The reaction [C3H6Cl2Si]H* + RuO4 → [C3H6Cl2Si]ORuO2(OH)* at a full inhibitor layer of trichloro(propyl)silane (bound by Si(nPr)Cl3 + H* → SiC3H7Cl2* + HCl; 2.6 per nm²), less one molecule per cell, on a-Si3N4 surface bearing 4.3 NH2 groups and 4.3 NH groups per nm² (1.16 nm² supercell, gas pressure 10 Pa) was studied in transition-state theory on optB88-vdW//r²SCAN+rVV10 (remark: not checked against measurements; from a constrained structure, not a true saddle; its edge-sharing tetrahedra may be unusually reactive; one patch of a glass that a learned potential made; the product can fall back, so it assumes a further step that takes 1 s; the slab has a lower form; with estimated vibrations), where its base-10 logarithm of the per-site net rate in s⁻¹ at 150 °C, assuming no competing reactions equals -5.4, its base-10 logarithm of the per-site net rate in s⁻¹ at 250 °C, assuming no competing reactions equals -5.2 and its base-10 logarithm of the per-site net rate in s⁻¹ at 350 °C, assuming no competing reactions equals -6.5.

Within transition-state theory on rev-vdW-DF2//r²SCAN+rVV10, the reaction [C4H4N]* + HfCl4 → Cl* + [C4H4N]HfCl3 at a full inhibitor layer of pyrrole (bound by pyrrole + OH* → C4H4N* + H2O; 3.3 per nm²) on a-HfO2 with a surface OH coverage of 6.7 per nm² (1.19 nm² supercell, gas pressure 10 Pa) (remark: not checked against measurements; from a constrained structure, not a true saddle; in the adsorbed product the ligand only bridges to the surface; one patch of a glass that a learned potential made; other bonds change too; the products lie above the transition state; with estimated vibrations) is found to have a base-10 logarithm of the per-site net rate in s⁻¹ at 150 °C, assuming no competing reactions of 2.0, a base-10 logarithm of the per-site net rate in s⁻¹ at 250 °C, assuming no competing reactions of 1.4 and a base-10 logarithm of the per-site net rate in s⁻¹ at 350 °C, assuming no competing reactions of 1.0.

The reaction N-H* + Si2H6 → N-SiH3* + SiH4 on amorphous Si2N2O surface terminated with 1.7 NH2, 3.4 OH and 3.4 NH groups per nm² (1.18 nm² supercell, gas pressure 10 Pa) was studied in transition-state theory on optB88-vdW//r²SCAN+rVV10 (remark: r2SCAN+rVV10 missed its lab check on sticking probabilities; its edge-sharing tetrahedra may be unusually reactive; one patch of a glass that a learned potential made; the slab has a lower form; with estimated vibrations), where its base-10 logarithm of the per-site net rate in s⁻¹ at 150 °C, assuming no competing reactions equals -13.4, its base-10 logarithm of the per-site net rate in s⁻¹ at 250 °C, assuming no competing reactions equals -10.7, its base-10 logarithm of the per-site net rate in s⁻¹ at 350 °C, assuming no competing reactions equals -8.9 and its base-10 logarithm of the per-site net rate in s⁻¹ at 450 °C, assuming no competing reactions equals -7.6.

Within transition-state theory on r²SCAN+rVV10, the reaction [C4H9S]* + Ru(dmbd)(CO)3 → [C4H9S]Ru(dmbd)(CO)2* + CO (Ru(dmbd)(CO)3 = tricarbonyl(2,3-dimethylbutadiene)ruthenium) at a full inhibitor layer of butanethiol (bound by BuSH → C4H9S* + ½ H2; 6.1 per nm²), less one molecule per cell, on clean Cu(111) surface (1.48 nm² supercell, gas pressure 10 Pa) (remark: not checked against measurements; a higher saddle may lie on the way; a spectator ligand has slipped on or left its metal; with estimated vibrations) is found to have a base-10 logarithm of the per-site net rate in s⁻¹ at 150 °C, assuming no competing reactions of -35.1, a base-10 logarithm of the per-site net rate in s⁻¹ at 250 °C, assuming no competing reactions of -29.1 and a base-10 logarithm of the per-site net rate in s⁻¹ at 350 °C, assuming no competing reactions of -24.9.

Within transition-state theory on optB88-vdW//r²SCAN+rVV10, the reaction HfCl4 → HfCl3* + Cl* at a full inhibitor layer of ethanol (bound by EtOH → C2H5O* + ½ H2; 5.7 per nm²) on clean Ru(0001) surface (1.57 nm² supercell, gas pressure 10 Pa) (remark: not checked against measurements; a higher saddle may lie on the way; from a constrained structure, not a true saddle; the inhibitors move aside, over an unknown barrier; the top may be a constrained point on the way into the layer; with estimated vibrations) is found to have a base-10 logarithm of the per-site net rate in s⁻¹ at 150 °C, assuming no competing reactions of -2.6, a base-10 logarithm of the per-site net rate in s⁻¹ at 250 °C, assuming no competing reactions of -2.3 and a base-10 logarithm of the per-site net rate in s⁻¹ at 350 °C, assuming no competing reactions of -2.0.

The reaction [C4H9S]* + Ru(EtCp)2 → EtCp* + [C4H9S]Ru(EtCp) (Ru(EtCp)2 = bis(ethylcyclopentadienyl)ruthenium) at a full inhibitor layer of butanethiol (bound by BuSH + OH* → C4H9S* + H2O; 2.7 per nm²) on a-TiO2 with a surface OH coverage of 4.1 per nm² (1.46 nm² supercell, gas pressure 10 Pa) was studied in transition-state theory on r²SCAN+rVV10 (remark: not checked against measurements; from a constrained structure, not a true saddle; one patch of a glass that a learned potential made; the constraint may raise the top; the products lie above the transition state; the separated products may be too high; with estimated vibrations), where its base-10 logarithm of the per-site net rate in s⁻¹ at 150 °C, assuming no competing reactions equals -16.1, its base-10 logarithm of the per-site net rate in s⁻¹ at 250 °C, assuming no competing reactions equals -13.3 and its base-10 logarithm of the per-site net rate in s⁻¹ at 350 °C, assuming no competing reactions equals -11.4.

Within transition-state theory on rev-vdW-DF2//r²SCAN+rVV10, the reaction N-H* + MoO2Cl2 → N-MoOCl2(OH)* on (111) face of TiN with a complete NH adlayer in the bulk-continuation nitrogen sites (0.93 nm² supercell, gas pressure 10 Pa) (remark: this method missed its lab check on sticking probabilities; crowded by its periodic images; the adsorbed molecule is an ion; the product can fall back, so it assumes a further step that takes 1 s) is found to have a base-10 logarithm of the per-site net rate in s⁻¹ at 150 °C, assuming no competing reactions of -1.9, a base-10 logarithm of the per-site net rate in s⁻¹ at 250 °C, assuming no competing reactions of -4.2, a base-10 logarithm of the per-site net rate in s⁻¹ at 350 °C, assuming no competing reactions of -5.7 and a base-10 logarithm of the per-site net rate in s⁻¹ at 450 °C, assuming no competing reactions of -6.8.

The reaction O-H* + HfCl4 → O-HfCl3* + HCl at a full inhibitor layer of (dimethylamino)trimethylsilane (bound by SiMe3(NMe2) + H* → SiC3H9* + C2H7N; 2.8 per nm²), less one molecule per cell, on amorphous SiO2 with 4.1 OH per nm² (1.45 nm² cell, gas at 10 Pa) was studied in transition-state theory on rev-vdW-DF2//r²SCAN+rVV10 (remark: not checked against measurements; one patch of a glass that a learned potential made; the slab has a lower form; with estimated vibrations), where its base-10 logarithm of the per-site net rate in s⁻¹ at 150 °C, assuming no competing reactions equals 1.0, its base-10 logarithm of the per-site net rate in s⁻¹ at 250 °C, assuming no competing reactions equals 0.7 and its base-10 logarithm of the per-site net rate in s⁻¹ at 350 °C, assuming no competing reactions equals 0.6.

Within transition-state theory on rev-vdW-DF2//r²SCAN+rVV10, the reaction MoO2Cl2 → MoO2Cl* + Cl* at a full inhibitor layer of ethanol (bound by EtOH → C2H5O* + H*; 5.1 per nm²), less one molecule per cell, on clean (001) surface of C54-TiSi2 (1.57 nm² supercell, gas pressure 10 Pa) (remark: not checked against measurements; an unconfirmed saddle; other bonds change too; the inhibitors move aside, over an unknown barrier; the product can fall back, so it assumes a further step that takes 1 s; the slab has a lower form; with estimated vibrations) is found to have a base-10 logarithm of the per-site net rate in s⁻¹ at 250 °C, assuming no competing reactions of 4.2, a base-10 logarithm of the per-site net rate in s⁻¹ at 400 °C, assuming no competing reactions of 1.3 and a base-10 logarithm of the per-site net rate in s⁻¹ at 550 °C, assuming no competing reactions of -1.5.

The reaction CF3C2H4SH → C3H4F3S* + H* (by S-H scission) on clean W(110) surface (1.13 nm² supercell, gas pressure 10 Pa) was studied in transition-state theory on r²SCAN+rVV10 (remark: this method missed its lab check on sticking probabilities; an upper limit; no saddle was found), where its base-10 logarithm of the per-site net rate in s⁻¹ at 150 °C, assuming no competing reactions equals 4.4, its base-10 logarithm of the per-site net rate in s⁻¹ at 250 °C, assuming no competing reactions equals 4.3, its base-10 logarithm of the per-site net rate in s⁻¹ at 350 °C, assuming no competing reactions equals 4.3 and its base-10 logarithm of the per-site net rate in s⁻¹ at 450 °C, assuming no competing reactions equals 4.2.

Within transition-state theory on rev-vdW-DF2//r²SCAN+rVV10, the reaction HfI4 → HfI3* + I* on clean Co(0001) surface (0.84 nm² supercell, gas pressure 10 Pa) (remark: this method missed its lab check on sticking probabilities; the product can fall back, so it assumes a further step that takes 1 s) is found to have a base-10 logarithm of the per-site net rate in s⁻¹ at 150 °C, assuming no competing reactions of -1.3, a base-10 logarithm of the per-site net rate in s⁻¹ at 250 °C, assuming no competing reactions of -1.1, a base-10 logarithm of the per-site net rate in s⁻¹ at 350 °C, assuming no competing reactions of -0.9 and a base-10 logarithm of the per-site net rate in s⁻¹ at 450 °C, assuming no competing reactions of -0.8.

Within transition-state theory on r²SCAN+rVV10, the reaction [C4H10O3P]* + Mo(CO)6 → [C4H10O3P]Mo(CO)5* + CO at a full inhibitor layer of butylphosphonic acid (bound by BuPO3H2 → PC4H10O3* + ½ H2; 5.9 per nm²), less one molecule per cell, on clean Mo(110) surface (1.54 nm² supercell, gas pressure 10 Pa) (remark: not checked against measurements; from a constrained structure, not a true saddle; the final products' energy is unknown; the reference layer relaxed to a lower form; with estimated vibrations) is found to have a base-10 logarithm of the per-site net rate in s⁻¹ at 150 °C, assuming no competing reactions of -63.2, a base-10 logarithm of the per-site net rate in s⁻¹ at 250 °C, assuming no competing reactions of -51.8 and a base-10 logarithm of the per-site net rate in s⁻¹ at 350 °C, assuming no competing reactions of -44.0.

Within transition-state theory on r²SCAN+rVV10, the reaction O-H* + Ru(EtCp)2 → O-Ru(EtCp)* + EtCpH (Ru(EtCp)2 = bis(ethylcyclopentadienyl)ruthenium) at a full inhibitor layer of (dimethylamino)trimethylsilane (bound by SiMe3(NMe2) + H* → SiC3H9* + C2H7N; 2.5 per nm²), less one molecule per cell, on model Ru native oxide: disordered RuO2 overlayer on Ru(0001), 3.8 OH per nm² (1.57 nm² supercell, gas pressure 10 Pa) (remark: not checked against measurements; an unconfirmed saddle; its electronic state is in doubt; one patch of a glass that a learned potential made; the separated products may be too high; with estimated vibrations) is found to have a base-10 logarithm of the per-site net rate in s⁻¹ at 150 °C, assuming no competing reactions of -21.8, a base-10 logarithm of the per-site net rate in s⁻¹ at 250 °C, assuming no competing reactions of -18.0 and a base-10 logarithm of the per-site net rate in s⁻¹ at 350 °C, assuming no competing reactions of -15.3.

The reaction [C5H7O2]* + Ru(EtCp)2 → EtCp* + [C5H7O2]Ru(EtCp)* (Ru(EtCp)2 = bis(ethylcyclopentadienyl)ruthenium) at a full inhibitor layer of acetylacetone (enol) (bound by Hacac + OH* → C5H7O2* + H2O; 3.1 per nm²) on a-Ta2O5 with a surface OH coverage of 4.7 per nm² (1.27 nm² supercell, gas pressure 10 Pa) was studied in transition-state theory on r²SCAN+rVV10 (remark: not checked against measurements; a higher saddle may lie on the way; crowded by its periodic images; from a constrained structure, not a true saddle; one patch of a glass that a learned potential made; the constraint may raise the top; the product can fall back, so it assumes a further step that takes 1 s; the slab has a lower form; with estimated vibrations), where its base-10 logarithm of the per-site net rate in s⁻¹ at 150 °C, assuming no competing reactions equals -45.0, its base-10 logarithm of the per-site net rate in s⁻¹ at 250 °C, assuming no competing reactions equals -39.3 and its base-10 logarithm of the per-site net rate in s⁻¹ at 350 °C, assuming no competing reactions equals -35.5.

The reaction O-H* + Ru(EtCp)2 → O-Ru(EtCp)* + EtCpH (Ru(EtCp)2 = bis(ethylcyclopentadienyl)ruthenium) at a full inhibitor layer of butylphosphonic acid (bound by BuPO3H2 + OH* → PC4H10O3* + H2O; 5.4 per nm²) on a-Al2O3 with a surface OH coverage of 7.2 per nm² (1.11 nm² supercell, gas pressure 10 Pa) was studied in transition-state theory on HSE06-D3(BJ)//r²SCAN+rVV10 (remark: not checked against measurements; from a constrained structure, not a true saddle; one patch of a glass that a learned potential made; the final products' energy is unknown; the reference layer relaxed to a lower form; the slab has a lower form; with estimated vibrations), where its base-10 logarithm of the per-site net rate in s⁻¹ at 150 °C, assuming no competing reactions equals -147.6, its base-10 logarithm of the per-site net rate in s⁻¹ at 250 °C, assuming no competing reactions equals -119.9 and its base-10 logarithm of the per-site net rate in s⁻¹ at 350 °C, assuming no competing reactions equals -101.0.

Within transition-state theory on r²SCAN+rVV10, the reaction [C2H3O2]* + MoO2Cl2 → Cl* + [C2H3O2]MoO2Cl* at a full inhibitor layer of acetic acid (bound by AcOH + OH* → C2H3O2* + H2O; 4.5 per nm²), less one molecule per cell, on hydroxylated monoclinic ZrO2(-111), with 4.5 bridging OH per nm² (1.33 nm² cell, gas at 10 Pa) (remark: not checked against measurements; from a constrained structure, not a true saddle; in the adsorbed product the ligand only bridges to the surface; the constraint may raise the top; the product can fall back, so it assumes a further step that takes 1 s; with estimated vibrations) is found to have a base-10 logarithm of the per-site net rate in s⁻¹ at 250 °C, assuming no competing reactions of -14.2, a base-10 logarithm of the per-site net rate in s⁻¹ at 400 °C, assuming no competing reactions of -11.0 and a base-10 logarithm of the per-site net rate in s⁻¹ at 550 °C, assuming no competing reactions of -10.6.

Within transition-state theory on rev-vdW-DF2//r²SCAN+rVV10, the reaction O-H* + Ru(acac)3 → O-Ru(acac)2* + Hacac (Ru(acac)3 = tris(acetylacetonato)ruthenium) on amorphous WO3 slab with a surface OH density of 4.1 per nm², modeling the native oxide on tungsten (1.46 nm² supercell, gas pressure 10 Pa) (remark: this method missed its lab check on sticking probabilities; a higher saddle may lie on the way; an unconfirmed saddle; one patch of a glass that a learned potential made) is found to have a base-10 logarithm of the per-site net rate in s⁻¹ at 150 °C, assuming no competing reactions of 0.3, a base-10 logarithm of the per-site net rate in s⁻¹ at 250 °C, assuming no competing reactions of -0.5, a base-10 logarithm of the per-site net rate in s⁻¹ at 350 °C, assuming no competing reactions of -1.0 and a base-10 logarithm of the per-site net rate in s⁻¹ at 450 °C, assuming no competing reactions of -1.4.